At the HSE06 ΔSCF on r²SCAN geometries level, an O atom (of a hydroxyl; neighbours Ga at 2.00 Å (which has 6 O), In at 2.17 Å (4 O); H at 0.970 Å; 0.97 Å from the defect) at interstitial H (charge -1; as a hydroxyl; nearest metals In at 2.6 Å, Ga at 2.6 Å, Ga at 2.8 Å, In at 2.8 Å and In at 3.1 Å) in amorphous In-Ga-Zn oxide (In:Ga:Zn = 10:1:1) (remark: a learned potential made the glass; it may ionize in a larger cell; metals trap two of the electrons, and in HSE06 such forms are almost never as stable as charge +1; includes a lasting rearrangement of the glass; without the cell's charged background, about 0.2 eV higher per unit of positive charge) shows an O 1s chemical shift in binding energy, referenced to the average of all O sites in the defect-free film of 1.76 eV.
At the r²SCAN+rVV10 on rescaled rev-vdW-DF2 geometries level, Al/Co-terminated CoAl(110) with one Co atom 0.2 Å below the surface replaced by Hf (remark: the same calculation in rev-vdW-DF2 missed its lab check on pure metals; the slab may have a lower magnetic state) shows a formation energy of substitutional Hf on the Co site, referenced to solid Hf and ferromagnetic solid Co of 0.58 eV and a segregation energy ΔE_seg referenced to a like site 4.1 Å beneath the surface (negative values favour this site) of -2.34 eV.
At the ωB97M-V/SMD//B3LYP-D4 with no outer waters level, the aqueous conversion of [Sn(C2H3N3)(H2O)3]²⁺ (distorted seesaw, singlet, ligand bound by 1 ring N, protonated at ring N) to [Sn(C2H3N3)(H2O)2]²⁺ (trigonal pyramidal, singlet, ligand bound by 1 ring N, protonated at ring N) (balanced by liquid water; ligand, in any protonation state: 1,2,4-triazole) (remark: not checked against measurements) shows a standard Gibbs free energy change at 25 °C of 13.1 kJ/mol.
At the a mean-field microkinetic model on r²SCAN+rVV10//rev-vdW-DF2 (worse than guessing on published processes) level, Mo(acac)3/O3 thermal ALD of Mo on the Mo(110) substrate with an extra H2 step ending each cycle (doses: 10 Pa for 2 s then 100 Pa for 10 s then 100 Pa for 10 s, with 5 s purges, acac: acetylacetonate) (remark: this model missed its lab check; the precursor already loosens a ligand as it lands; the model has no sink for the precursor's carbon, so any that stays limits growth; saturation is unsure, as dense layers rebuild the surface; self-limited growth, with solid MoO2 favoured) shows a net growth per cycle (GPC) of Mo at 400 °C of 0.34 atoms/nm².
At the DD-PBE0 level, substitutional F at the O site in a-InGaZnO with In:Ga:Zn = 5:1:6 (oxygen site, original nearest neighbors: Ga 1.87 Å, Zn 2.02 Å, Zn 2.10 Å, Zn 2.14 Å) (remark: a learned potential made the glass; not checked against measurements; one site in one model; may include the glass's own relaxation) shows a trap depth Ec − Et (-/+) of -0.43 eV.
According to RPBE//r²SCAN+rVV10, the etch step (*N)2(*NH)Si(CF3) + H2O(g) → (*N)2Si(CF3)(OH) + *NH2 (H2O breaking the Si-N back bond (to *NH)) on β-Si3N4(0001) with 6.0 NH2 and 6.0 NH per nm² (1.50 nm² cell) (remark: not checked against measurements) has an adsorption energy of the unreacted molecule (negative = exothermic) of -0.02 eV and a ΔE_rxn (separated reactants → product) of 2.24 eV.
According to r²SCAN ΔSCF, an O atom (bonded to 2 Ti at 1.93 to 2.07 Å and 1 Zr at 2.13 Å; 2.0 Å into the monoclinic ZrO2(010) from the electrode's outer plane) in a stack of O-enriched TiN(001)/monoclinic ZrO2(010)/TiN(001) heterostructure (O excess of 5.5 nm⁻²) (remark: atoms' shifts narrowly missed their lab check; one small model of the interface; the shift's zero is unsure by a few tenths of an eV) has a core-level shift (CLS) of O 1s from its mean binding energy in (010)-oriented monoclinic ZrO2 between 3 and 5.5 Å from the metal of -0.79 eV.
At the RPBE//rev-vdW-DF2 level, the reaction Rh(cod)(Cp)* → Rh(cyclo[CCHCHCHCH])(cod)* + H* on Rh(211) (cod: 1,5-cyclooctadiene) (remark: the reactant is unbound in this method, so this means little) shows an energy barrier for the surface reaction from the adsorbed initial state of 0.48 eV.
At the r²SCAN ΔSCF on r²SCAN+rVV10 geometries level, a C atom (bonded to 3 H and O) of intact adsorbed SiMe3(OMe) on hydroxylated monoclinic HfO2(-111), with 2.3 terminal OH and 2.3 bridging OH per nm² (coverage 0.76 per nm²) (remark: not checked against measurements; at best metastable, as a reacted form is lower) shows a core-level C 1s binding-energy shift (relative to C bonded to 3 H and O in gaseous SiMe3(OMe)) of -0.30 eV, an initial-state part of the C 1s shift (relative to C bonded to 3 H and O in gaseous SiMe3(OMe)) of 0.98 eV and a final-state (screening) part of the C 1s shift (relative to C bonded to 3 H and O in gaseous SiMe3(OMe)) of -1.28 eV.
At the DFT-PBEsol level, the C11b WSi2 (115)[1-10] symmetric tilt grain boundary (remark: not checked against measurements; the work of separation may be too high; may not be converged) shows a separation energy of 3.72 J m-2.
At the PBEsol ΔSCF on r²SCAN+rVV10 geometries level, a Si atom (bonded to 3 H and N; one of 3 alike) of intact adsorbed trisilylamine on dehydrated amorphous SiO2 with strained, exposed Si sites and 1.4 free OH/nm² (adsorbed at an areal density of 0.69/nm²) (remark: its lab check passed, but had no case like this; one small patch, and a learned potential made the glass; the surface is metastable, as it has a lower form; at best metastable, as a reacted form is lower) shows an EB(Si 2p3/2) (adsorbate-free surface E_vac = 0, calibrated to one experimental line) of 107.65 eV and a Si 2p3/2 CLS relative to the substrate component of -0.92 eV.
According to a collision-limit estimate on r²SCAN-D4//PBE0-D3(BJ), the gas-phase reaction Zn(NMe2) → Zn + NMe2 (remark: not checked against measurements) has a log10 of the upper-bound first-order rate constant (s⁻¹) in the high-pressure limit at 200 °C of 10.2, a log10 of the upper-bound first-order rate constant (s⁻¹) in the high-pressure limit at 300 °C of 11.1 and a log10 of the upper-bound first-order rate constant (s⁻¹) in the high-pressure limit at 400 °C of 11.7.